First-principles data

When La12Sn5S28 [P1] is calculated with r2SCAN+rVV10 shifted to the HSE06 gap, the refractive index extrapolated to infinite wavelength is 2.56, the ε∞ is 6.56, the real part of the complex refractive index at 589 nm is 2.74, the Δn(λ → ∞) is 0.016, the birefringence at 589 nm is 0.024 and the absorption threshold for vertical transitions at α = 1 μm⁻¹ is 2.53 eV.
When IrNiO₆Zn₂ [No. 14] is calculated with r2SCAN+U shifted to the HSE06 gap, the refractive index extrapolated to infinite wavelength is 3.27, the ε∞ is 10.7, the real part of the complex refractive index at 589 nm is 3.55, the Δn(λ → ∞) is 0.597, the birefringence at 589 nm is 0.990 and the absorption threshold for vertical transitions at α = 1 μm⁻¹ is 1.43 eV.
When BaC₂CaO₆ [No. 15] is calculated with r2SCAN shifted to the HSE06 gap, the refractive index extrapolated to infinite wavelength is 1.65, the ε∞ is 2.71, the real part of the complex refractive index at 589 nm is 1.66, the Δn(λ → ∞) is 0.157, the birefringence at 589 nm is 0.164 and the constringence is 66. Measurements on BaC2CaO6 (alstonite) find a refractive index of 1.5261 (at 589 nm, least principal value).
We ran r2SCAN+rVV10 shifted to the HSE06 gap on SiH2Cl2 [Fdd2] and found that its refractive index extrapolated to infinite wavelength is 1.62, its ε∞ is 2.61, its real part of the complex refractive index at 589 nm is 1.63, its Δn(λ → ∞) is 0.119, its birefringence at 589 nm is 0.126 and its constringence is 49.
We ran r2SCAN shifted to the HSE06 gap on BaIrO₄ [No. 2] and found that its refractive index extrapolated to infinite wavelength is 2.30, its ε∞ is 5.28, its real part of the complex refractive index at 589 nm is 2.59, its Δn(λ → ∞) is 0.443, its birefringence at 589 nm is 0.769 and its absorption threshold for vertical transitions at α = 1 μm⁻¹ is 1.81 eV.
When Cs₂NiTe₂ [No. 71] is calculated with r2SCAN+rVV10 shifted to the HSE06 gap, the refractive index extrapolated to infinite wavelength is 2.39, the ε∞ is 5.73, the real part of the complex refractive index at 589 nm is 2.66, the Δn(λ → ∞) is 0.590, the birefringence at 589 nm is 0.919 and the absorption threshold for vertical transitions at α = 1 μm⁻¹ is 2.48 eV.
We ran r2SCAN+rVV10 shifted to the HSE06 gap on Hg₂S₂Zr [No. 164] and found that its refractive index extrapolated to infinite wavelength is 3.91, its ε∞ is 15.3, its real part of the complex refractive index at 589 nm is 3.99, its Δn(λ → ∞) is 0.527, its birefringence at 589 nm is 0.864 and its absorption threshold for vertical transitions at α = 1 μm⁻¹ is 0.49 eV.
We ran r2SCAN+rVV10 shifted to the HSE06 gap on KC6O3NH2Cl2 [P-1] and found that its refractive index extrapolated to infinite wavelength is 1.90, its ε∞ is 3.59, its real part of the complex refractive index at 589 nm is 2.19, its Δn(λ → ∞) is 0.590, its birefringence at 589 nm is 1.171 and its absorption threshold for vertical transitions at α = 1 μm⁻¹ is 2.19 eV.
We ran r2SCAN shifted to the HSE06 gap with spin–orbit coupling on Rb₄S₅U [No. 79] and found that its refractive index extrapolated to infinite wavelength is 2.06, its ε∞ is 4.25, its real part of the complex refractive index at 589 nm is 2.34, its Δn(λ → ∞) is 0.119, its birefringence at 589 nm is 0.233 and its absorption threshold for vertical transitions at α = 1 μm⁻¹ is 2.15 eV.
We ran r2SCAN shifted to the HSE06 gap on KNa2SbF6 [R3] and found that its refractive index extrapolated to infinite wavelength is 1.52, its ε∞ is 2.31, its real part of the complex refractive index at 589 nm is 1.54, its Δn(λ → ∞) is 0.040, its birefringence at 589 nm is 0.044 and its constringence is 38.
When Cl₂Gd [No. 160] is calculated with r2SCAN+rVV10 shifted to the HSE06 gap, the refractive index extrapolated to infinite wavelength is 2.29, the ε∞ is 5.24, the real part of the complex refractive index at 589 nm is 2.76, the Δn(λ → ∞) is 0.489, the birefringence at 589 nm is 1.037 and the absorption threshold for vertical transitions at α = 1 μm⁻¹ is 1.75 eV.
When LaN₆Y₅ [No. 12] is calculated with r2SCAN shifted to the HSE06 gap, the refractive index extrapolated to infinite wavelength is 2.93, the ε∞ is 8.56, the real part of the complex refractive index at 589 nm is 2.95, the Δn(λ → ∞) is 0.017, the birefringence at 589 nm is 0.077 and the absorption threshold for vertical transitions at α = 1 μm⁻¹ is 1.29 eV.
We ran r2SCAN+rVV10 shifted to the HSE06 gap on C₁₇H₁₄NOP [No. 2] and found that its refractive index extrapolated to infinite wavelength is 1.84, its ε∞ is 3.39, its real part of the complex refractive index at 589 nm is 1.91, its Δn(λ → ∞) is 0.143, its birefringence at 589 nm is 0.171 and its constringence is 17.
We ran r2SCAN+rVV10 shifted to the HSE06 gap on Na₂RaS₄Sn [No. 121] and found that its refractive index extrapolated to infinite wavelength is 2.09, its ε∞ is 4.39, its real part of the complex refractive index at 589 nm is 2.18, its Δn(λ → ∞) is 0.004, its birefringence at 589 nm is 0.005 and its constringence is 17.
We ran r2SCAN+rVV10 shifted to the HSE06 gap on NH4In(C2O4)2·2H2O [P6222] and found that its refractive index extrapolated to infinite wavelength is 1.53, its ε∞ is 2.33, its real part of the complex refractive index at 589 nm is 1.54, its Δn(λ → ∞) is 0.045, its birefringence at 589 nm is 0.046 and its constringence is 51.
When ZnNiHfO4 [Imma] is calculated with r2SCAN+U shifted to the HSE06 gap, the refractive index extrapolated to infinite wavelength is 2.00, the ε∞ is 3.99, the real part of the complex refractive index at 589 nm is 2.04, the Δn(λ → ∞) is 0.062, the birefringence at 589 nm is 0.065 and the constringence is 37.
When KZnNpS3 [Cmcm] is calculated with r2SCAN+rVV10 shifted to the HSE06 gap, the refractive index extrapolated to infinite wavelength is 2.31, the ε∞ is 5.35, the real part of the complex refractive index at 589 nm is 2.49, the Δn(λ → ∞) is 0.383, the birefringence at 589 nm is 0.591 and the absorption threshold for vertical transitions at α = 1 μm⁻¹ is 1.81 eV.
When alpha-Zn2P2O7 [C2/c] is calculated with r2SCAN shifted to the HSE06 gap, the refractive index extrapolated to infinite wavelength is 1.68, the ε∞ is 2.81, the real part of the complex refractive index at 589 nm is 1.69, the Δn(λ → ∞) is 0.035, the birefringence at 589 nm is 0.036 and the constringence is 76.
When CrO₂₄P₆Ti₂V₃ [No. 1] is calculated with r2SCAN+U shifted to the HSE06 gap, the refractive index extrapolated to infinite wavelength is 1.79, the ε∞ is 3.20, the real part of the complex refractive index at 589 nm is 1.83, the Δn(λ → ∞) is 0.086, the birefringence at 589 nm is 0.091 and the constringence is 25.
When C₁₇H₁₇N₃Zn [No. 15] is calculated with r2SCAN+rVV10 shifted to the HSE06 gap, the refractive index extrapolated to infinite wavelength is 1.89, the ε∞ is 3.56, the real part of the complex refractive index at 589 nm is 2.00, the Δn(λ → ∞) is 0.453, the birefringence at 589 nm is 0.548 and the absorption threshold for vertical transitions at α = 1 μm⁻¹ is 2.67 eV.
When AgSc₅Te₈ [No. 216] is calculated with r2SCAN+rVV10 shifted to the HSE06 gap, the refractive index extrapolated to infinite wavelength is 2.99, the ε∞ is 8.92, the real part of the complex refractive index at 589 nm is 3.93, the absorption threshold for vertical transitions at α = 1 μm⁻¹ is 2.03 eV, the calculated offset of the absorption onset above the band gap is 0.62 eV and the absorption threshold for vertical transitions at α = 10 μm⁻¹ is 2.24 eV.
When AsTe₂ [No. 4] is calculated with r2SCAN+rVV10 shifted to the HSE06 gap, the refractive index extrapolated to infinite wavelength is 4.32, the ε∞ is 18.6, the real part of the complex refractive index at 589 nm is 5.46, the Δn(λ → ∞) is 0.472, the birefringence at 589 nm is 1.697 and the absorption threshold for vertical transitions at α = 1 μm⁻¹ is 0.53 eV.
When C4H7N3O3 [P21/c] is calculated with r2SCAN+rVV10 shifted to the HSE06 gap, the refractive index extrapolated to infinite wavelength is 1.67, the ε∞ is 2.78, the real part of the complex refractive index at 589 nm is 1.69, the Δn(λ → ∞) is 0.316, the birefringence at 589 nm is 0.338 and the constringence is 40.
When Ba₃NpO₉Sc₂ [No. 164] is calculated with r2SCAN shifted to the HSE06 gap, the refractive index extrapolated to infinite wavelength is 2.07, the ε∞ is 4.27, the real part of the complex refractive index at 589 nm is 2.12, the Δn(λ → ∞) is 0.000, the birefringence at 589 nm is 0.001 and the constringence is 27.